| Formula | Case | Theory | Remark | Core-level Hf 4f7/2 binding-energy shift (relative to the substrate's own line) [eV] |
|---|---|---|---|---|
| monoclinic HfO2(001) hydroxylated to 7.6 bridged OH groups/nm² | Hf atom (in C6H16HfN2; bonded to 2 N, and to 3 O of the surface) of the adsorbed product of the step O-H* + O-Hf(NEtMe)3* → (O)2Hf(NEtMe)2* + HNEtMe (earlier: Hf(NEtMe)4 binds at O-H and loses NEtMe as HNEtMe), adsorbate coverage of 0.95 per nm² | PBEsol ΔSCF on r2SCAN+rVV10 geometries | its lab check passed, but had no case like this; the product may have lower forms; less sure for a transition metal in a compound | -0.48 |